With TASK on r²SCAN geometries, we obtain for hydrogen-doped β-Ga₂O₃ (C2/m) at a doping level of 9.5×10²⁰ cm⁻³ (1.67% of the oxygen sites) (periodic array of neutral dopants, site beside 3 Ga (1 of them tetrahedral), at the undoped r2SCAN lattice, site symmetry m, no spin-orbit coupling) (remark: the same calculation in HSE06 missed its lab check; another form is close in energy, and other methods may prefer it) an optical effective mass along a (undoped host with as many electrons in rigid bands) of 0.456 m_e, an optical effective mass along b (undoped host with as many electrons in rigid bands) of 0.433 m_e and an optical effective mass normal to a and b (undoped host with as many electrons in rigid bands) of 0.427 m_e.